Compound, Space group, Functional, Remark, Total energy with respect to the NaCl-type structure [meV/atom]
KAt, P63/mmc, MS-B86bl, -, 25.72
TiC, P-6m2, GFN1-xTB (tight binding), -, 335.9
HgO (mercury monoxide), P6₃mc, LDA, doubtful, 11.46